Simulation summary

Calculations on intermetallic CaPd₅Au₂ (I4/mmm) with DFT (r2SCAN) yield a mean atoms-in-molecules (AIM) basin volume for Ca of 10.9 Å^3, a mean atoms-in-molecules (AIM) basin volume for Pd of 16.6 Å^3 and a mean atoms-in-molecules (AIM) basin volume for Au of 19.0 Å^3.